monoclinic NbW₂S₄Te₂ (Cm)
functional: rVV10
formation energy per atom: -0.68 eV atom⁻¹

Zr2Au3 (P4/nmm)
functional: r²SCAN+SOC
formation energy per atom: -0.66 eV atom⁻¹

hexagonal LaAgCuZn₃ (P-6m2)
functional: PET-MAD-S 1.6 (machine-learned potential)
formation energy per atom: -0.31 eV atom⁻¹

trigonal Ga₂AlAsSb₂ (P3m1)
functional: HSE06
formation energy per atom: -0.30 eV atom⁻¹

Hf2ZrTiN4 (Pmmm)
functional: MACE-MPA-0 (machine-learned potential)
formation energy per atom: -1.77 eV atom⁻¹

trigonal Pt₃Pd₂ (P-3m1)
functional: HSE06
formation energy per atom: -0.02 eV atom⁻¹

orthorhombic NaPH₂ (Imm2)
functional: HSE06
formation energy per atom: -0.22 eV atom⁻¹

rhombohedral Sn₂Ge₃S₂Se₃ (R3m)
functional: LDA
remark: doubtful: it relaxed to a cell whose proportions differ from the given one's by over 8%
formation energy per atom: -0.36 eV atom⁻¹

K2CdGeTe4 (I-4)
functional: rMS-RPBEl
formation energy per atom: -0.62 eV atom⁻¹

tetragonal Sc₄ZrO₄ (I4/m)
functional: PBEsol
formation energy per atom: -2.69 eV atom⁻¹

rhombohedral MgZn₄Se₃Te₂ (R3m)
functional: HSE06
formation energy per atom: -0.85 eV atom⁻¹

cubic spinel Zn₂SiO₄
functional: r²SCAN
formation energy per atom: -2.16 eV atom⁻¹
experimental value: Zn2SiO4 (willemite, R-3): formation enthalpy -1636.5 kJ/mol (298 K)

tetragonal TaTi₂Ru₃ (P4/mmm)
functional: SCAN
remark: doubtful: it includes the strain energy of another functional's geometry
formation energy per atom: -0.76 eV atom⁻¹

Ni5GeAs (P4/mmm)
functional: HSE06
remark: doubtful: it includes the strain energy of another functional's geometry
formation energy per atom: -0.29 eV atom⁻¹

orthorhombic Pb₂Ge₃Si₃ (Amm2)
functional: PBEsol
formation energy per atom: 0.27 eV atom⁻¹

W2Mo4RuAg (Pmmm)
functional: r²SCAN
formation energy per atom: 0.29 eV atom⁻¹

ZrAg2Au (I4/mmm)
functional: optB88-vdW
remark: doubtful: it includes the strain energy of another functional's geometry
formation energy per atom: -0.17 eV atom⁻¹

hexagonal Hf₄ZnC₂S (P-6m2)
functional: PBEsol
formation energy per atom: -1.01 eV atom⁻¹

tetragonal NaAuS₂ (P4/mbm)
functional: BEEF-vdW
formation energy per atom: -0.49 eV atom⁻¹

tetragonal TaWIr₆ (P4/mmm)
functional: LDA
formation energy per atom: -0.52 eV atom⁻¹

tetragonal Ti₅WGa₂ (I4/mmm)
functional: PBEsol
formation energy per atom: -0.31 eV atom⁻¹

monoclinic Ge₂BiInSe₅ (Cm)
functional: PBEsol
formation energy per atom: -0.30 eV atom⁻¹

LuMnNO (P4/mmm)
functional: vdW-DF2
remark: not the ground state; doubtful: it includes the strain energy of another functional's geometry
formation energy per atom: -1.93 eV atom⁻¹

trigonal Ta₃Ti₂CN₄ (P3m1)
functional: PBEsol
formation energy per atom: -1.20 eV atom⁻¹

Re7Os (P-6m2)
functional: PBEsol
formation energy per atom: -0.03 eV atom⁻¹

rhombohedral NbCo₃Si₄ (R3)
functional: TM
remark: doubtful: it includes the strain energy of another functional's geometry
formation energy per atom: -0.48 eV atom⁻¹

monoclinic BaCa₂I₄Br₂ (C2)
functional: LDA
remark: doubtful: it includes the strain energy of another functional's geometry
formation energy per atom: -2.11 eV atom⁻¹

tetragonal AgCu₂AsTe₄ (I-42m)
functional: r²SCAN
formation energy per atom: -0.05 eV atom⁻¹

Ba2Au2Sn (Immm)
functional: r²SCAN
formation energy per atom: -0.80 eV atom⁻¹

trigonal Pt₂SeS₃ (P-3m1)
functional: rev-vdW-DF2
formation energy per atom: -0.49 eV atom⁻¹

Mg2AsCl (P4/mmm)
functional: MS0
formation energy per atom: -0.97 eV atom⁻¹

tetragonal VZrTa₂Ge₂ (I4mm)
functional: WC
remark: doubtful: it includes the strain energy of another functional's geometry
formation energy per atom: -0.37 eV atom⁻¹